First-principles data

DFT (r2SCAN) gives CoNiVSi3 [I2_12_12_1, #24] an energy of formation of -0.44 eV per atom.
SOGGA predicts that CuInTe2 [I-42d, #122] has an energy of formation of -0.18 eV per atom. Measurements on CuInTe2 (I-42d) find a formation enthalpy of -107.1 kJ/mol.
DFT (PBEsol) gives HfMoZn4 [F-43m, #216] an energy of formation of -0.18 eV per atom.
DFT (r2SCAN) gives RbVOBr3Cl [P1] (remark: doubtful: it includes the strain energy of another functional's geometry) an energy of formation of -1.67 eV per atom.
DFT-LDA gives SrPt2Cd3 [P6/mmm] (remark: doubtful: it includes the strain energy of another functional's geometry) an energy of formation of -0.44 eV per atom.
DFT (r2SCAN) gives Al2In2PAsSb2 [Fmm2, #42] an energy of formation of -0.34 eV per atom.
RPA@PBEsol gives HfRh2Pt [P4/mmm, #123] (remark: doubtful: it includes the strain energy of another functional's geometry) an energy of formation of -0.92 eV per atom.
hybrid DFT (HSE06) gives Nb2IrZn [P4/mmm, #123] (remark: doubtful: it includes the strain energy of another functional's geometry) an energy of formation of -0.34 eV per atom.